DFT results

a parallel bilayer of GaSe-type AlSe on GaSe sliding from AbbA BccB to AbbA CaaC stacking (sites lettered from the bottom, anions in capitals, strained to a common lattice) was studied in HSE06-D3(BJ) on r2SCAN+rVV10 geometries (remark: not checked against measurements), where its change in the electrostatic potential step (top vacuum minus bottom vacuum) equals 13.0 mV and its 2D ferroelectric polarization (half the magnitude of the out-of-plane dipole change per area on switching) equals 0.058 pC/m. a 0°-twist heterobilayer with CdCl2 above GaSe shifted laterally from AbbA BcA to AbbA CaB stacking (sites lettered from the bottom, anions in capitals, strained to a common lattice) was studied in HSE06-D3(BJ) on r2SCAN+rVV10 geometries (remark: not checked against measurements), where its change in the electrostatic potential step (top vacuum minus bottom vacuum) equals -5.9 mV and its 2D ferroelectric polarization (half the magnitude of the out-of-plane dipole change per area on switching) equals 0.026 pC/m.